- Cs2 O7 U2 (C2/m), neutral O_{i} center, cell size N_atoms = 33: r2SCAN calculated largest energy gap near the Fermi level 1.842 eV, calculated ε(lowest unoccupied) − ε(highest occupied) 1.842 eV
- Nb2 Rh1(100) surface (I4/mcm), film 12.4 angstroms in thickness: PBEsol surface energy γ 2.62 J m-2
- Al1 Cs1 Te2 (C2/c): PET-OMAD-S (machine-learned potential) average volume per atom 39.4 Å³ per atom
- Mg1 Te3 Zn2 (Cc): PBEsol calculated largest energy gap near the Fermi level 1.545 eV, calculated ε(lowest unoccupied) − ε(highest occupied) 1.545 eV
- Pt2 W1(001) surface (Cmcm), film 11.3 angstroms in thickness: r²SCAN+SOC mean density of states in a window of roughly ±0.2 eV centred on EF 0.510 states/eV per atom
- half-Heusler TiIrAs (F-43m): r2SCAN ΔHf -0.97 eV/atom
- Cu3 Ge4 Na2 O12 (P-1), Si_{Ge} center (5-fold site), on 1 of 8 sublattice sites: r2SCAN (remark: not the ground state; doubtful) total spin magnetic moment of the cell 6 μB
- Al1 Nb1 Ru2 (Fm-3m), Pd_{Al} center, on 1 of 8 sublattice sites: r2SCAN a-axis lattice constant 6.159 angstrom, average distance from the dopant site to its 8 nearest neighbors 2.732 angstrom, relative change in volume per atom 0.244 %
- Cd4 Hg2 S3 Se3 (Pmm2), P_{Se} center (site 1 of 3), on 1 of 6 sublattice sites: HSE06 calculated largest energy gap near the Fermi level 0.860 eV, calculated ε(lowest unoccupied) − ε(highest occupied) 0.000 eV
- BaSrMnO4 (I4mm), Fe substituting for Mn, 1 in 4: PBEsol total spin magnetic moment of the cell 0.991 μB, largest local spin magnetic moment μ_spin 2.917 μB
- Al5 Rh1 Ti1 (P4/mmm), neutral V_{Ti} center, cell size N_atoms = 28: mBEEF mean density of states in a window of roughly ±0.4 eV centred on EF 0.340 states/eV per atom
- Al1 Fe1 Ru1 Ta1(110) surface (F-43m), film 8.5 angstroms in thickness: r2SCAN average nearest-neighbor distance ⟨dNN⟩ 2.549 angstrom, slab thickness d between the centres of the outermost atoms 6.601 angstrom, separation of the closest pair of atoms 2.509 angstrom